Computed values

compound & space group & case & method & remark & log10 of the vacancies per host atom needed to trap half of the B (100 °C) & log10 of the vacancies per host atom needed to trap half of the B (400 °C) & log10 of the vacancies per host atom needed to trap half of the B (800 °C) \\
\hline
dinickel silicide (Ni2Si) & Pnma, orthorhombic & one B atom captured by the Si monovacancy & r2SCAN+rVV10 on rescaled r2SCAN geometries & not checked against measurements & -42.7 & -23.9 & -15.3 \\